DFT results

r²SCAN predicts that O3Ru (space group R-3c) has a density of 5.65 g/cm³, a cohesive energy of 4.48 eV/atom and a states at Fermi level of 0.441 per eV per atom.
r²SCAN gives Dy2Mo3O12 (space group P-42_1m) a bulk modulus of 68 GPa.
r²SCAN gives Hf (space group Amm2) an energy of formation of 0.21 eV per atom.
r²SCAN+U predicts that AsFe2O8V (space group Amm2) has a net moment of 0.00 μB per atom.
r²SCAN predicts that the AlCuMg2S4(110) surface (space group Pmn2_1) has a surface energy of 0.50 J/m².
r²SCAN gives the (010) surface of Zn16(O2)2(OH)15F13 (space group P1) a surface energy of 0.42 J/m².
HSE06 gives Cu2K4STe2 (space group I-42m) a calculated least direct gap of 1.90 eV.
the study of doping limits (r²SCAN, against HSE06's band edges) predicts that TlLa3O6 (space group Ia-3) has a p-type doping limit above the valence-band top of 1.35 eV, a n-type doping limit below the conduction-band bottom of 0.66 eV and a lower doping limit of 0.66 eV.
r²SCAN gives the (112) surface of PrCuAl3 (space group I4mm) a surface energy of 1.33 J/m².
HSE06 predicts that Br4CsH4PZn (space group P2_1/c) has a calculated least direct gap of 5.16 eV.
r²SCAN predicts that AlCa2MgO8ScSi (space group P2_1/m) has an energy of formation of -3.35 eV per atom.
r²SCAN gives La2O3SSr (space group R3m) an energy of formation of -3.29 eV per atom.
r²SCAN+rVV10 predicts that the O25P6Si5(10-10) surface (space group R-3) (remark: perhaps lowered by a distortion) has a surface energy of 1.39 J/m².
r²SCAN predicts that ZrSnTe (space group P4/nmm) has a net moment of 0.00 μB per atom.
r²SCAN+U predicts that FeK2O4 (space group Pnma) (remark: the magnetic order is undecided) has a largest atomic moment of 1.42 μB, a magnetisation of 0.00 T and a lead of parallel spins over the best other order of -1 meV per magnetic atom.
r²SCAN gives CsN5Y2Zr2 (space group R-3m) an energy of formation of -1.65 eV per atom.
r²SCAN gives O8VYZr2 (space group P2/c) a density of 5.34 g/cm³, an energy above competing phases of 51 meV/atom and a cohesive energy of 7.04 eV/atom.
the study of doping limits (r²SCAN, against HSE06's band edges) gives GeMgO3 (space group C2/m) a p-type doping limit above the valence-band top of 1.79 eV and a n-type doping limit below the conduction-band bottom of -0.41 eV.
HSE06+D3 predicts that Al8Mg3S10Sc2Te8 (space group P-3m1) has a calculated band gap of 2.59 eV.
r²SCAN gives the (103) surface of SmRu2Si2 (space group P21/m) a work function of 4.06 eV.
r²SCAN gives the (010) surface of CaNb2Se4 (space group Pbcm) (remark: may be polar) a surface energy of 1.04 J/m².
r²SCAN gives the RuTm(210) surface (space group Pm-3m) a surface energy of 2.01 J/m².
r²SCAN+rVV10 predicts that BiK2S2 (space group P-1) has a bulk modulus of 18 GPa.
r²SCAN+rVV10 gives In3Pd2Rh2Zn (space group Pn-3m) a volume of 15.9 Å³ per atom.